Simulation summary

formula & symmetry & system & theory & result \\
\hline
MnP-type ZrTe & Pnma & - & r2SCAN & ω$_{max}$ 207 cm⁻¹; mean vibrational frequency 140 cm⁻¹; first-moment Debye temperature 268 K; largest gap in the vibrational density of states (VDOS) 0 cm⁻¹; zero-point energy 26.0 meV/atom; mass-specific isochoric heat capacity at 298 K 0.219 kJ/(kg K) \\
trigonal HoCrTeO$_{6}$ & P-31c, no. 163 & at 300 K & r2SCAN+U & phonon frequency below which 50% of the heat is carried for a grain size of 100 nm 91 cm⁻¹; phonon frequency below which 90% of the heat is carried for a grain size of 100 nm 318 cm⁻¹ \\